r2SCAN gives PbCu3O2Se2 in Fmm2 a volume per atom of 19.2 Å^3/atom. HSE06 gives RbCaSbI₆ in P312 a bulk modulus B of 8 GPa.